ωB97M-V/C-PCM//B3LYP-D4 gives the Si-N cleavage reaction in the SiN_x wet etch by aqueous H3PO4 (model cluster Si(NH2)3-NH2) (4 further explicit waters, etchant at 1 mol/L, associative path) (remark: this method missed its lab check; the change with temperature is unreliable; ωB97M-V's Si-N barriers are far below those from measured etch rates) a log10 of the Eyring rate per bond in s⁻¹ (80 °C, 1 mol/L of etchant) of 4.3 and a log10 of the Eyring rate per bond in s⁻¹ (160 °C, 1 mol/L of etchant) of 5.9.

ωB97M-V/C-PCM//B3LYP-D4 gives the scission of the Si-N bond of Si(NH2)3-NH2 (a Si3N4 model cluster) by HF2⁻ in aqueous solution (6 further explicit waters, etchant at 1 mol/L, associative path) (remark: this method missed its lab check; the change with temperature is unreliable; ωB97M-V's Si-N barriers are far below those from measured etch rates) a log10 of the Eyring rate per bond in s⁻¹ (80 °C, 1 mol/L of etchant) of 5.4.

r2SCAN-D4/SMD//B3LYP-D4 gives the aqueous cleavage of the Si-O bond of Si(NH2)(OH)2-OSiH3 (a cluster model of silicon oxynitride) by HF with H3PO4 (3 further explicit waters, etchant at 1 mol/L, its parts already together, associative path) (remark: this method missed its lab check; the change with temperature is unreliable; probably overstates the barrier, as another protonated group would leave first) a log10 of the Eyring rate per bond in s⁻¹ (80 °C, 1 mol/L of preassociated etchant) of 4.8 and a log10 of the Eyring rate per bond in s⁻¹ (160 °C, 1 mol/L of preassociated etchant) of 6.3.

PBE0-D3(BJ)/SMD//B3LYP-D4 gives the aqueous cleavage of the Si-N bond of Si(NHSiH3)2(NH2)-NH2 (a cluster model of silicon nitride) by OH⁻ with N(CH3)4⁺ (3 further explicit waters, etchant at 1 mol/L, its parts already together, associative path) (remark: this method missed its lab check; the change with temperature is unreliable; ωB97M-V's Si-N barriers are far below those from measured etch rates) a log10 of the Eyring rate per bond in s⁻¹ (80 °C, 1 mol/L of preassociated etchant) of 3.5.

r2SCAN-D4/SMD//B3LYP-D4 gives Si–C bond cleavage in the SiC or SiCO cluster model SiF3-C(SiH3)3 by F⁻ in aqueous solution (3 further explicit waters, etchant at 1 mol/L, associative path) (remark: this method missed its lab check; the change with temperature is unreliable; rough, as its top isn't a saddle) a log10 of the Eyring rate per bond in s⁻¹ (80 °C, 1 mol/L of etchant) of 0.6.

ωB97M-V/C-PCM//B3LYP-D4 gives B-O bond breaking by aqueous HF etchant in a B(OH)2-OSi(OH)3 cluster model of BSG (borosilicate glass) (4 further explicit waters, etchant at 1 mol/L, associative path) (remark: this method missed its lab check; the change with temperature is unreliable) a log10 of the Eyring rate per bond in s⁻¹ (80 °C, 1 mol/L of etchant) of 2.6.

r2SCAN-D4/SMD//B3LYP-D4 gives the aqueous cleavage of the Ge-Ge bond of Ge(OH)-Ge at a corner of a ten-atom cage cut from germanium and capped with H, as on a (111) face (a cluster model of germanium) by F⁻ (3 further explicit waters, etchant at 1 mol/L, direct path with no adduct) (remark: this method missed its lab check; the change with temperature is unreliable; ωB97M-V's barriers for Ge and SiGe are far above those from measured etch rates) a log10 of the Eyring rate per bond in s⁻¹ (80 °C, 1 mol/L of etchant) of -6.8.

r2SCAN-D4/SMD//B3LYP-D4 gives the aqueous oxidation of the Si-H bond of SiH2(GeH3)-H (a cluster model of SiGe) by H2O2 with NH3 (3 further explicit waters, etchant at 1 mol/L, its parts already together, multistep oxidation) (remark: this method missed its lab check; the change with temperature is unreliable) a log10 of the Eyring rate per bond in s⁻¹ (80 °C, 1 mol/L of preassociated etchant) of 1.7.